initially bare Al(110), after adsorbing 6.7 I per nm², reaction I(g) → I(surface), 0.90 nm² cell; RPBE//r2SCAN+rVV10 (remark: r2SCAN+rVV10 missed its lab check); mean reaction energy between zero coverage and this coverage: -2.04 eV
rearranged form of amorphous Si3N4 with F and NH, after replacing 3.4 N per nm² by 3 F each, reaction N(surface) + 3 HF(g) → 3 F(surface) + NH3(g), 1.16 nm² supercell; rev-vdW-DF2//r2SCAN+rVV10 (remark: not checked against measurements; a rebuilt layer, which a real surface needn't reach; its edge-sharing tetrahedra may be unusually reactive; one patch of a glass that a learned potential made); mean reaction energy between zero coverage and this coverage: -3.54 eV; average reaction energy from 2.6 per nm² to this coverage: -2.72 eV
H-terminated Si(110) (one H per top Si atom) with 4.8 H per nm² replaced by Br, reaction H(surface) + HBr(g) → Br(surface) + H2(g), 1.25 nm² supercell; r2SCAN+rVV10 (remark: this method missed its lab check on metals); mean reaction energy between zero coverage and this coverage: -0.84 eV; average reaction energy from 2.4 per nm² to this coverage: -0.80 eV
Cu(100) slab, initially bare, with Cl surface coverage of 7.9 atoms per square nanometre, reaction 1/2 Cl2(g) → Cl(surface), 1.01 nm² supercell; RPBE//r2SCAN+rVV10 (remark: r2SCAN+rVV10 missed its lab check); mean reaction energy between zero coverage and this coverage: -1.54 eV; average reaction energy from 3.9 per nm² to this coverage: -1.42 eV
hydroxylated β-Ga2O3(010) surface (5.8 terminal OH nm⁻², 5.8 bridging OH nm⁻²) after substitution of Br for 0.7 OH nm⁻², reaction OH(surface) + HBr(g) → Br(surface) + H2O(g), 1.37 nm² supercell; rev-vdW-DF2//r2SCAN+rVV10 (remark: not checked against measurements); mean reaction energy between zero coverage and this coverage: -0.65 eV
InP (110) surface, bare before adsorption, with 12.2 × 10¹⁴ H atoms/cm² adsorbed, reaction H(g) → H(surface), 1.47 nm² supercell; RPBE//r2SCAN+rVV10 (remark: r2SCAN+rVV10 missed its lab check on metals; a rebuilt layer, which a real surface needn't reach); mean reaction energy between zero coverage and this coverage: -2.23 eV
hydroxylated wurtzite-structure ZnO(0001) with 5.6 bridging OH per nm², following replacement of 0.9 OH per nm² with Br, reaction OH(surface) + 1/2 Br2(g) → Br(surface) + 1/2 O2(g) + 1/2 H2(g), 1.08 nm² supercell; rev-vdW-DF2//r2SCAN+rVV10 (remark: not checked against measurements; a rebuilt layer, which a real surface needn't reach; the polar slab has an unscreened field); mean reaction energy between zero coverage and this coverage: 0.62 eV
initially bare Ge(100), with buckled dimers (p(2×2)), after adsorbing 4.7 Br per nm², reaction Br(g) → Br(surface), 1.28 nm² cell; rev-vdW-DF2//r2SCAN+rVV10 (remark: r2SCAN+rVV10 missed its lab check on metals); mean reaction energy between zero coverage and this coverage: -2.95 eV
NiAl (110) surface, bare before adsorption, with 13.0 × 10¹⁴ Cl atoms/cm² adsorbed, reaction 1/2 Cl2(g) → Cl(surface), 0.92 nm² supercell; rev-vdW-DF2//r2SCAN+rVV10 (remark: r2SCAN+rVV10 missed its lab check; a rebuilt layer, which a real surface needn't reach); mean reaction energy between zero coverage and this coverage: -1.88 eV; average reaction energy from 8.7 per nm² to this coverage: -1.66 eV
initially bare anatase TiO2(101), after adsorbing 7.8 HCl per nm², reaction HCl(g) → HCl(surface, split or whole), 1.16 nm² cell; rev-vdW-DF2//r2SCAN+rVV10 (remark: not checked against measurements); mean reaction energy between zero coverage and this coverage: -0.81 eV; average reaction energy from 5.2 per nm² to this coverage: -0.29 eV
fluorinated (111) face of MgO with 13.1 bridging fluorine atoms per square nanometer, after exchange of 4.4 oxygen atoms per square nanometer for 2 F each, reaction O(surface) + 2 HF(g) → 2 F(surface) + H2O(g), 0.92 nm² supercell; rev-vdW-DF2//r2SCAN+rVV10 (remark: not checked against measurements; a rebuilt layer, which a real surface needn't reach); mean reaction energy between zero coverage and this coverage: -1.55 eV; average reaction energy from 3.3 per nm² to this coverage: -2.17 eV
initially bare a-Al2O3 with 0.9 HCl adsorbed per nm², reaction HCl(g) → HCl(surface, split or whole), 1.11 nm² supercell; (RPA+rSE)@PBEsol//r2SCAN+rVV10 (remark: not checked against measurements; a rebuilt layer, which a real surface needn't reach; one patch of a glass that a learned potential made); mean reaction energy between zero coverage and this coverage: -2.42 eV
GaN(0001) (initially 0.75 ML OH + 0.25 ML H2O filling the Ga top sites) with 1.0 F atoms per nm² in place of OH, reaction OH(surface) + HF(g) → F(surface) + H2O(g), 1.05 nm² supercell; RPBE//r2SCAN+rVV10 (remark: not checked against measurements; the polar slab has an unscreened field; the starting surface has a lower form); mean reaction energy between zero coverage and this coverage: -0.47 eV
initially bare a-HfO2 with 5.0 HBr adsorbed per nm², reaction HBr(g) → HBr(surface, split or whole), 1.20 nm² supercell; HSE06//r2SCAN+rVV10 (remark: not checked against measurements; a rebuilt layer, which a real surface needn't reach; one patch of a glass that a learned potential made); mean reaction energy between zero coverage and this coverage: -1.34 eV; average reaction energy from 2.5 per nm² to this coverage: -0.86 eV
α-quartz SiO2(0001) with a geminal silanol density of 9.7 nm⁻², after 3.5 nm⁻² of surface OH was swapped for F, reaction OH(surface) + 1/2 F2(g) → F(surface) + 1/2 O2(g) + 1/2 H2(g), 1.44 nm² supercell; RPBE//r2SCAN+rVV10 (remark: not checked against measurements); mean reaction energy between zero coverage and this coverage: -0.62 eV
AlN(0001) (initially 0.75 ML NH2 + 0.25 ML NH3 filling the Al top sites) with 1.0 Br atoms per nm² in place of NH2, reaction NH2(surface) + HBr(g) → Br(surface) + NH3(g), 1.00 nm² supercell; RPA@PBEsol//r2SCAN+rVV10 (remark: not checked against measurements; the polar slab has an unscreened field); mean reaction energy between zero coverage and this coverage: -0.94 eV